{"formula": "single Re atom on free-standing monolayer 1H-WS2 with a V_WS6 vacancy complex (one W and its six S neighbours missing)", "case": "where it lands", "xc": "r2SCAN+rVV10", "Bader charge of Re [e]": -0.15, "Hirshfeld moment of Re [μB]": 1.84, "net spin moment [μB]": 1, "shortest Re-W distance [Å]": 2.92}
{"formula": "RhSi", "sg": "Pnma", "case": "vacancy-mediated migration of Re, on Rh's site, paired with a vacancy of Rh, axes b < a < c", "xc": "r²SCAN", "Bader charge of Re (at the transition state) [e]": -0.74, "magnetic moment of Re (at the transition state) [μB]": 0, "relaxation volume (at the transition state) [Å³]": 1.0, "shortest Re-Si distance (at the transition state) [Å]": 2.22, "shortest Re-Rh distance (at the transition state) [Å]": 2.85}
{"formula": "2H-MoS2", "sg": "P63/mmc", "case": "Re on Mo's site next to a vacancy of Mo, 2H polytype, at the measured lattice, charge -1, atom: Re with 6 S at 2.36 to 2.39 Å, part of the defect", "xc": "r²SCAN", "Bader charge of Re (ground state) [e]": 0.86}